DFT results

ordered GaP0.5Sb0.5 (R3m, rhombohedral), -1.2% biaxial strain parallel to (11-20) by DFT-PBE => strain perpendicular to the (11-20) plane 0.756 %
BaMoS3 (P63/mmc), -1.6% biaxial strain in the (11-20) plane by DFT-PBEsol => strain perpendicular to the (11-20) plane 1.263 %
AlB2-type TiB2 (P6/mmm, hexagonal), -1% biaxial strain parallel to (11-20) by DFT-PBEsol => strain perpendicular to the (11-20) plane 0.272 %
ordered Mg0.5Zn0.5O (P3m1, trigonal), +1.5% biaxial strain parallel to (11-20) by DFT-PBE => strain perpendicular to the (11-20) plane -1.401 %
Mn2 Ni1 S2 Se1 (P3m1, trigonal), -2% biaxial strain parallel to (11-20) by DFT-PBEsol => strain perpendicular to the (11-20) plane 1.565 %
shandite Ni3Sn2S2, +3% biaxial strain parallel to (11-20) by DFT-PBEsol => strain perpendicular to the (11-20) plane -2.583 %
SiSbAsO7 (P63), +1.6% biaxial strain in the (11-20) plane by DFT-PBE => strain perpendicular to the (11-20) plane -0.857 %
AgCuAl2 (R3m), -2% biaxial strain in the (11-20) plane by DFT-PBE => strain perpendicular to the (11-20) plane 2.488 %
C40 TaSi2 (P6422, hexagonal), -2.25% biaxial strain parallel to (11-20) by DFT-PBEsol => strain perpendicular to the (11-20) plane 1.069 %
CuPt-ordered GaP0.5As0.5, -0.75% biaxial strain parallel to (11-20) by DFT-PBEsol => strain perpendicular to the (11-20) plane 0.425 %
wurtzite CdO, -1% biaxial strain parallel to (11-20) by DFT-PBEsol => strain perpendicular to the (11-20) plane 1.434 %
ferroelectric LiTaO3 (R3c), +1.2% biaxial strain in the (11-20) plane by DFT-PBEsol => strain perpendicular to the (11-20) plane -0.704 %
Fe3 N1 (P6322, hexagonal), +2% biaxial strain parallel to (11-20) by DFT-PBEsol => strain perpendicular to the (11-20) plane -1.870 %
Ni1 Pt1 (P3m1, trigonal), -1.6% biaxial strain parallel to (11-20) by DFT-PBE => strain perpendicular to the (11-20) plane 1.531 %
Ba1 O6 Sb2 (P-31m, trigonal), -3.6% biaxial strain parallel to (11-20) by DFT-PBEsol => strain perpendicular to the (11-20) plane 2.944 %
ordered YSc0.5In0.5N2 (R3m, rhombohedral), -0.5% biaxial strain parallel to (11-20) by DFT-PBE => strain perpendicular to the (11-20) plane 0.290 %
Co1 Cr2 Fe1 O6 (R3, rhombohedral), +1% biaxial strain parallel to (11-20) by DFT-PBEsol => strain perpendicular to the (11-20) plane -0.996 %
Cr1 Ge3 La1 (P63/mmc, hexagonal), +1.5% biaxial strain parallel to (11-20) by DFT-PBE => strain perpendicular to the (11-20) plane -0.745 %
ordered Sn0.5Ge0.1Si0.4 (R3m, rhombohedral), -2% biaxial strain parallel to (11-20) by DFT-PBEsol => strain perpendicular to the (11-20) plane 1.897 %
ordered Sn0.5Ge0.5 (P-6m2, hexagonal), +3% biaxial strain parallel to (11-20) by DFT-PBEsol => strain perpendicular to the (11-20) plane -1.592 %
ordered In0.5Ga0.25Al0.25Sb (P3m1, trigonal), -2.4% biaxial strain parallel to (11-20) by DFT-PBE => strain perpendicular to the (11-20) plane 1.791 %
ordered Cd0.6Zn0.4Se (R3m, rhombohedral), +1% biaxial strain parallel to (11-20) by DFT-r2SCAN => strain perpendicular to the (11-20) plane -0.927 %
ordered Ga0.5Al1.5O3 (R3, rhombohedral), +0.75% biaxial strain parallel to (11-20) by DFT-PBEsol => strain perpendicular to the (11-20) plane -0.477 %
hexagonal WSi2 (P6222), -1% biaxial strain in the (11-20) plane by DFT-r2SCAN => strain perpendicular to the (11-20) plane 0.515 %
ordered Ta0.2Nb0.8N (P-6m2, hexagonal), +2.4% biaxial strain parallel to (11-20) by DFT-r2SCAN => strain perpendicular to the (11-20) plane -1.173 %
In9 K1 Ni2 (P6/mmm, hexagonal), +1% biaxial strain parallel to (11-20) by DFT-PBEsol => strain perpendicular to the (11-20) plane -0.778 %
VNbCN (P3m1), +3% biaxial strain in the (11-20) plane by DFT-PBE => strain perpendicular to the (11-20) plane -1.690 %
Ga1 Lu1 O3 (P63/mmc, hexagonal), -0.8% biaxial strain parallel to (11-20) by DFT-PBE => strain perpendicular to the (11-20) plane 0.803 %
kalsilite (KAlSiO4) (P63, hexagonal), -1% biaxial strain parallel to (11-20) by DFT-PBEsol => strain perpendicular to the (11-20) plane 0.584 %
Cu1 Ge1 In2 O6 (P-6m2, hexagonal), +1.5% biaxial strain parallel to (11-20) by DFT (LDA) => strain perpendicular to the (11-20) plane -1.995 %
Ba1 Pt5 (P6/mmm, hexagonal), -0.5% biaxial strain parallel to (11-20) by DFT-PBEsol => strain perpendicular to the (11-20) plane 0.548 %
paraelectric LiNbO3, -1% biaxial strain parallel to (11-20) by DFT-PBE => strain perpendicular to the (11-20) plane 0.598 %